* PdZn3 (Pm-3m, no. 221), (111) slab, 6.6 Å film: DFT (LDA) (remark: doubtful) density of electronic states g(E) within roughly 0.2 eV on either side of the Fermi level 0.414 states/eV per atom
* Nb4ZnAlC2 (P-6m2, no. 187), C-site O, 1 in 8: SevenNet-0 (machine-learned potential) ΔE_sub -1.29 eV
* CaCu2As2 (P4/nmm): SevenNet-0 (machine-learned potential) shear modulus (VRH average) 12.81 GPa, VRH-averaged elastic modulus E 36.55 GPa, elastic stiffness constant C11 104.5 GPa, elastic stiffness constant C12 65.48 GPa, elastic stiffness constant C13 72.38 GPa, elastic stiffness constant C33 116.4 GPa
* PtAgCuAl9 (P4mm), Zn substituting for Al (site 9 of 9), 1 in 36: DFT-PBEsol density of electronic states g(E) within roughly 0.4 eV on either side of the Fermi level 0.301 states/eV per atom
* CoNi2Al4 (C2/m, no. 12): DFT-r2SCAN lattice parameter a 8.793 Å, unit-cell edge length b 3.118 Å, lattice parameter c 6.232 Å, volumetric mass density 5.547 g/cm3, mean nearest-neighbor separation 2.424 Å, cell angle beta (conventional cell) 95.14 deg
* Cu3NbSe3Te (R3m, no. 160): SG4 computed largest spacing between adjacent energy levels near the Fermi level 1.136 eV, computed E_LUMO − E_HOMO 1.136 eV
* Ca2IrPt3Al4 (C222, no. 21), Al-site Ga (site 1 of 3), 1 in 12: DFT-HSE06 density of electronic states g(E) within roughly 0.4 eV on either side of the Fermi level 0.321 states/eV per atom
* Zr6RhSb2 (P31m): r2SCAN+SOC density of electronic states g(E) within roughly 0.4 eV on either side of the Fermi level 0.744 states/eV per atom
* CdIn2O4 (I41/amd, no. 141), In-site Pt, 1 in 8: HLE16 (remark: doubtful: the moment doesn't fit the electron count, so bands are partly filled on this k-mesh) total magnetic moment per cell 0.889 Bohr magnetons, maximum site-projected spin moment 0.413 Bohr magnetons
* InGaAl2S4Se2 (Cm): rev-vdW-DF2 computed bandgap 1.17 eV
* Ca3Y3AgS8 (R-3m, no. 166), neutral Ca-site vacancy, 30-atom cell: r2SCAN+rVV10 (remark: doubtful) computed largest spacing between adjacent energy levels near the Fermi level 0.377 eV
* CaAg2O4 (I41/a), Cu substituting for Ag, 1 in 8: AM05 (remark: doubtful: it includes the strain energy of another functional's geometry) ΔE_sub -0.96 eV